monoclinic NaH2BCO5 (P21) by DD-r2SCANH => energy by which the lowest direct gap exceeds the band gap with the DD-r2SCANH functional 0.18 eV
rhombohedral LiBiPoI2 (R3m) by optB86b-vdW => calculated bandgap energy 0.92 eV
monoclinic europium germanide (EuGe) (P21/c) by DFT-PBE => cell volume per atom 26.1 Å^3/atom
orthorhombic niobium molybdenum boride (NbMoB2) (Amm2) by DFT-r2SCAN => calculated density 8.07 g/cm³, ΔE vs. competing phases -6 meV atom⁻¹, cohesive energy E_c 6.80 eV/atom, electronic density of states at the Fermi level N(E_F) 0.39 per eV per atom